{"compound": "B3 zinc oxide", "method": "rSCAN", "energy difference ΔE with respect to the wurtzite phase [meV/atom]": 8.66}
{"compound": "ZnTe", "space_group": "R3m", "method": "DFT (LDA)", "energy difference ΔE with respect to the wurtzite phase [meV/atom]": -5.41}
{"compound": "cadmium selenide", "space_group": "P6_3/mmc, no. 194", "method": "MS2", "remark": "doubtful: it includes the strain energy of another functional's geometry", "energy difference ΔE with respect to the wurtzite phase [meV/atom]": 123.3}
{"compound": "BeO", "space_group": "F-43m", "method": "DFT-PBE", "remark": "doubtful: it includes the strain energy of another functional's geometry", "energy difference ΔE with respect to the wurtzite phase [meV/atom]": 6.90}
{"compound": "cubic cadmium sulfide", "space_group": "F-43m, no. 216", "method": "DFT (LDA)", "remark": "doubtful: it includes the strain energy of another functional's geometry", "energy difference ΔE with respect to the wurtzite phase [meV/atom]": -0.15}